DFT results

* In₂SeS (P6̄m2): optB88-vdW (remark: doubtful: it includes the strain energy of another functional's geometry) ΔE_f -0.6 eV atom⁻¹
* lead mercury sulfide PbHgS₂ (P3m1): PET-MAD-S 1.6 (machine-learned potential) (remark: doubtful: it includes the strain energy of another functional's geometry) ΔE_f -0.3 eV atom⁻¹
* Sn2BiTaO6 (Pmm2): r²SCAN+rVV10 (remark: doubtful: it includes the strain energy of another functional's geometry) ΔE_f -1.8 eV atom⁻¹
* BN (Fmm2): vdW-DF-cx ΔE_f -1.5 eV atom⁻¹; vs measured: BN (hexagonal, P63/mmc): formation enthalpy -254.4 kJ/mol (298 K)
* MgGe₂SnO₅ (P3m1): r²SCAN+rVV10 ΔE_f -1.5 eV atom⁻¹
* SiGe₃ (P4̄m2): LDA ΔE_f 0.0 eV atom⁻¹
* ZnMg₃S₂Se₂ (P3m1): GGA-PBEsol ΔE_f -1.1 eV atom⁻¹
* MnMgOTe (Pm): GGA-PBE ΔE_f -1.0 eV atom⁻¹